With transition-state theory on r2SCAN+rVV10, we obtain for the reaction O-Ti(C5H5)(NMe2)2* + H2O → O-Ti(C5H5)(NMe2)(OH)* + HNMe2 (co-reactant's ligand exchange; following O-H* + TiCp(NMe2)3 → O-Ti(C5H5)(NMe2)2* + HNMe2; the grafted Ti is bonded to one O of the surface) on hydroxylated α-cristobalite SiO2(101) (single silanols, 4.9 OH/nm²) (1.63 nm² cell) (remark: this method missed its lab check on barriers; a higher saddle may lie on the way; a lower path may exist) a log10 of the reaction rate per free site (s⁻¹) from the gas phase at 1 Torr and 100 °C of 1.4, a log10 of the reaction rate per free site (s⁻¹) from the gas phase at 1 Torr and 200 °C of 1.5, a log10 of the reaction rate per free site (s⁻¹) from the gas phase at 1 Torr and 300 °C of 1.6, a log10 of the reaction rate per free site (s⁻¹) from the gas phase at 1 Torr and 400 °C of 1.7, a common logarithm of the rate coefficient in s⁻¹ for reaction from the adsorbed state at T = 100 °C of 2.7 and a common logarithm of the rate coefficient in s⁻¹ for reaction from the adsorbed state at T = 200 °C of 4.9.